According to r2SCAN meta-GGA, one F atom replacing one O atom in amorphous In-Zn oxide (In:Zn atomic ratio 5:1) (O site originally coordinated by two Zn (1.86, 1.98 Å) and one In (2.04 Å), Fermi level at the CBM, referenced to ½F2 and ½O2) (remark: a learned potential made the glass; not checked against measurements; one site in one model) has a formation energy at charge +1 of -1.85 eV.

At the HSE06 hybrid DFT level, a peroxide O-O bond arising from self-trapping of holes (net charge +2) in amorphous In-Ga-Zn-O with [In]:[Ga]:[Zn] = 3:1:2 (on atoms up to a few Å from an O site at the VB top, whose original bonds to Zn measured 1.86, 1.92 and 1.96 Å, Fermi level at the CB bottom, compared with the defect-free film) (remark: a learned potential made the glass; not checked against measurements, and a related check on crystals missed; one site in one model) shows a formation energy at charge +2 of 2.52 eV.

According to HSE06 hybrid DFT, a single N-for-O substitution in an amorphous oxide with cation composition In:Ga:Zn = 3:2:1 (nearest neighbors of the original O atom: Ga (1.91 Å), In (2.17 Å), In (2.21 Å), Zn (2.24 Å), E_F = E_C, vs. ½N2 and ½O2) (remark: a learned potential made the glass; not checked against measurements, and a related check on crystals missed; one site in one model) has a formation energy at charge +1 of 5.73 eV and a formation energy at charge -1 of 3.81 eV.

According to optB88-vdW//rev-vdW-DF2, CH3NH(ads) on Al3Sc(111) with Al/Sc termination (remark: the same calculation in rev-vdW-DF2 missed its lab check) has a reaction energy to form it from the gases CH4, NH3 and H2 of -0.09 eV.

According to optB88-vdW//rev-vdW-DF2, NH2 on the (111) surface of iridium precovered with 7.8 NH species per nm² (lateral cell area: 1.03 nm²) (remark: the same calculation in rev-vdW-DF2 missed its lab check on clean surfaces) has an E_form using NH3 gas and H2 gas as references of 0.16 eV and a change in adsorbate binding energy from the clean surface (positive = weakened, negative = strengthened) of 0.63 eV.

At the RPBE//rev-vdW-DF2 level, adsorbed CH2 on CoSi(100) (mixed Co/Si termination, 15.4 Si/nm² preadsorbed) (lateral cell area: 1.17 nm²) (remark: the same calculation in rev-vdW-DF2 missed its lab check on clean surfaces) shows an E_form using CH4 gas and H2 gas as references of 0.42 eV and a change in adsorbate binding energy from the clean surface (positive = weakened, negative = strengthened) of -0.79 eV.

According to optB88-vdW//rev-vdW-DF2, adsorbed cyclic CH2CHCHCHCHCH on the TiN(100) surface exposing both N and Ti (remark: the same calculation in rev-vdW-DF2 missed its lab check) has an E_form using CH4 gas and H2 gas as references of 5.54 eV.

At the optB88-vdW//rev-vdW-DF2 level, atomic O adsorbed on Ru(0001) precovered with 9.8 O per nm² (1.02 nm² cell) (remark: the same calculation in rev-vdW-DF2 missed its lab check on clean surfaces) shows an E_form using H2O gas and H2 gas as references of 0.29 eV and a change in adsorbate binding energy from the clean surface (positive = weakened, negative = strengthened) of 0.98 eV.

At the optB88-vdW//rev-vdW-DF2 level, SiCl2N(CH3)2 adsorbed on the (10-12) facet of NbSi2 with Si as the terminating layer (remark: the same calculation in rev-vdW-DF2 missed its lab check) shows a formation energy relative to CH4(g), NH3(g), SiH4(g), HCl(g) and H2(g) of -1.96 eV.

According to r2SCAN+rVV10//rev-vdW-DF2, SiIN(CH3)2 adsorbate on the silicon-terminated (111) face of TiSi2 in the C54 structure (remark: the same calculation in rev-vdW-DF2 missed its lab check) has a formation energy relative to CH4(g), NH3(g), SiH4(g), HI(g) and H2(g) of -0.01 eV.

At the RPBE//rev-vdW-DF2 level, atomic C adsorbed on Rh(111) precovered with 6.0 O per nm² (1.01 nm² cell) (remark: the same calculation in rev-vdW-DF2 missed its lab check on clean surfaces) shows an E_form using CH4 gas and H2 gas as references of 2.22 eV and a change in adsorbate binding energy from the clean surface (positive = weakened, negative = strengthened) of 0.46 eV.

According to optB88-vdW//rev-vdW-DF2, atomic hydrogen adsorbed on NiSi(111) exposing both Ni and Si atoms (remark: the same calculation in rev-vdW-DF2 missed its lab check) has an energy of formation from H2(g) of -0.61 eV.

At the HSE06 hybrid DFT level, interstitial H near the a-HfO2/a-InGaZnO4 interface (1.9 Å into the amorphous InGaZnO4 from interface 1, bonded to 1 O at charge +1, bonded to 1 O at charge -1, Fermi level at the VBM of amorphous InGaZnO4, against H2 molecules) (remark: one site in one model; the H stays a proton, with its electrons on the stack's own atoms; a charge may be bound only by the small cell; not checked against measurements) shows a formation energy of the defect with charge q = 0 of 0.45 eV.

According to RPBE//rev-vdW-DF2, AlH2(N(CH3)3)* on mixed Al/Ir-terminated IrAl(110) (remark: the same calculation in rev-vdW-DF2 missed its lab check; a bond is so stretched that an adsorbate may be little more than its pieces; some starts fell apart, so it may be short-lived) has a formation energy (reference phases: Al(s), CH4(g), NH3(g), H2(g)) of 0.98 eV.

At the HISS level, a single F-for-O substitution in an amorphous oxide with cation composition In:Ga:Zn = 1:4:1 (O site, host d(O–Ga) = 1.85, 1.90, 2.13 Å and d(O–Zn) = 2.20 Å, E_F = E_CBM, μ = ½E(F2) and ½E(O2)) (remark: a learned potential made the glass; not checked against measurements; one site in one model) shows a formation energy at charge +1 of -0.11 eV and a formation energy at charge -1 of 0.59 eV.

At the r2SCAN+rVV10//rev-vdW-DF2 level, SiOH adsorbed on Mo/Si-terminated tetragonal MoSi2(110) (remark: the same calculation in rev-vdW-DF2 missed its lab check) shows a reaction energy to form it from the gases H2O, SiH4 and H2 of -1.41 eV.

At the RPBE//rev-vdW-DF2 level, MoHCp2 adsorbed on Mo(111) (remark: the same calculation in rev-vdW-DF2 missed its lab check; some starts fell apart, so it may be short-lived) shows an E_f [reference phases: Mo(s), CH4(g), H2(g)] of 10.57 eV.

According to HISS, interstitial H near the a-Al2O3/a-SiO2 interface (on the a-SiO2 side, 0.3 Å from interface 2, bonds: 1 O at charge +1, 1 Al at charge -1, Fermi level at the valence band maximum of a-Al2O3, chemical potential from H2 molecules) (remark: one site in one model; not checked against measurements) has a formation energy of the defect with charge q = +1 of -3.98 eV and a formation energy of the defect with charge q = -1 of 5.36 eV.

At the RPBE//rev-vdW-DF2 level, CHCHCC(ads) on CoSi2(110) with Co/Si termination (remark: the same calculation in rev-vdW-DF2 missed its lab check) shows an E_form using CH4 gas and H2 gas as references of 6.71 eV.

At the HSE06 (relaxed in HSE06) level, F_O in a-InGaZnO4 (at an O site originally bonded to In at 2.06 Å, Zn at 2.16 Å, In at 2.21 Å, In at 2.24 Å, Fermi level at the conduction band minimum, against ½F2 and ½O2) (remark: a learned potential made the glass; not checked against measurements; one site in one model; includes a lasting rearrangement of the glass) shows a formation energy at charge -1 of 1.73 eV.

At the r2SCAN meta-GGA level, a near-interface O vacancy in interface model 3 of SiO2 on Si(001) (depth 2.7 Å in a-SiO2 from interface 1, site with 2 Si bonds, Fermi level at the Si valence-band maximum, referenced to O2 molecules) (remark: one site in one model; not checked against measurements) shows a formation energy of the defect with charge q = +1 of 9.08 eV and a formation energy of the defect with charge q = 0 of 5.62 eV.

At the r2SCAN+rVV10//rev-vdW-DF2 level, atomic silicon adsorbed on CoAl(110) exposing both Al and Co atoms (remark: the same calculation in rev-vdW-DF2 missed its lab check; the slab's lower magnetic state isn't used) shows an E_form using SiH4 gas and H2 gas as references of -0.76 eV.

According to DD-PBE0, interstitial O in amorphous In-Ga-Zn oxide (In:Ga:Zn = 3:1:1) (at a site where it rests at charge 0 as a peroxide ion, with O bonded to In at 2.11 Å, In at 2.11 Å, and O bonded to Zn at 2.06 Å, In at 2.15 Å, Fermi level at the conduction band minimum, against ½O2) (remark: a learned potential made the glass; not checked against measurements, and a related check on crystals missed; one site in one model) has a formation energy at charge 0 of 0.72 eV and a formation energy at charge -2 of -1.55 eV.

At the HSE06 hybrid DFT level, interstitial O in amorphous In-Ga-Zn-O with an In:Ga:Zn atomic ratio of 1:3:2 (at a site where it rests at charge 0 as a peroxide ion, with O bonded to Ga at 1.87 Å, Zn at 2.13 Å, In at 2.46 Å, and O bonded to In at 2.18 Å, In at 2.26 Å, Fermi level at the conduction band minimum, against ½O2) (remark: a learned potential made the glass; not checked against measurements, and a related check on crystals missed; a single hole may be bound too weakly; one site in one model) shows a formation energy at charge -1 of -0.06 eV.